formula & symmetry & case & functional & remark & result \\
\hline
Ga8 S2 Se5 Te1 & P3m1 & neutral V_S (site 2 of 2), 48-atom cell & r2SCAN+D3(BJ) & - & mean radial displacement of the defect's first coordination shell (positive outward) -0.195 Å; maximum change in position of a host atom 0.395 Å \\
TiTa2W8 intermetallic & C2/m & (100) facet, 15.6 Å film & DFT-PBEsol & - & theoretical energy band gap 0.0 eV \\
barium platinum sulfide BaPtS6 & P-1 & neutral V_S (next to 1 Pt and 1 S), 24-atom cell & DFT-r2SCAN & - & mean radial displacement of the defect's first coordination shell (positive outward) -0.383 Å; maximum change in position of a host atom 0.578 Å \\
Ti2CoNi intermetallic & Amm2 & - & r2SCAN+rVV10 & doubtful: the cell and its end members may not have kept one structure & energy relative to the composition-weighted average of TiCo and TiNi in their Cmcm forms 15.53 meV per atom \\